DFT results

formula, symmetry, method, remark, result
Mg₂Si₂PSbAs₂, "C2, No. 5", DFT (r2SCAN), -, hole mass (harmonic mean over directions) 0.273 m_e; highest zone-centre vibration of the computed cell 449.6 cm⁻¹; energy of mixing from Mg2Si2PAs3 and Mg2Si2PSb3 in the C2 structure 9.173 meV/atom
Al₆PAs₅, "P-4m2, No. 115", DFT (r2SCAN), -, hole mass (harmonic mean over directions) 0.284 m_e
ScInN₂, "R-3m, No. 166", SCAN, -, hole mass (harmonic mean over directions) 0.419 m_e
Ga2Al5P7, Imm2, DFT-PBEsol, -, hole mass (harmonic mean over directions) 0.364 m_e; shear modulus (Hill average) 47.56 GPa; Young's modulus (Hill average) 120.6 GPa; Poisson's ratio (Hill average) 0.267; Vickers hardness (empirical estimate) 7.182 GPa; longitudinal speed of sound in a polycrystal 7.237 km/s
GaAlPSb, "Pmm2, No. 25", DFT-PBEsol, doubtful: the gap is so narrow that the bands may be inverted, hole mass (harmonic mean over directions) 0.155 m_e
NaHHfF₆, "P1, No. 1", hybrid DFT (HSE06), doubtful, hole mass (harmonic mean over directions) 6.801 m_e
Zr2PtS4Se2, P3m1, r2SCAN+D3(BJ), -, hole mass (harmonic mean over directions) 1.372 m_e
Ba2TeCl2, P-3m1, TASK, doubtful, hole mass (harmonic mean over directions) 1.948 m_e